(110) NiCoZr₂Sb₂ surface [I4̄2d, tetragonal], film 6.4 angstroms in thickness by HISS (remark: doubtful: it includes the strain energy of another functional's geometry) -> surface energy 1.6 J/m2
PdRh₄ [Immm, orthorhombic] by DFT (PBEsol) -> density of states within about 0.4 eV of the Fermi level 1.466 states/eV per atom
CaS₂O₆ [R3, rhombohedral], 2D slab, 1L by SevenNet-l3i5+D3(BJ) (machine-learned potential) -> formation energy -1.8 eV/atom
(010) AlGa₄As₅ surface [Cm, monoclinic], film 8.1 angstroms in thickness by DFT (PBEsol) -> surface energy 0.7 J/m2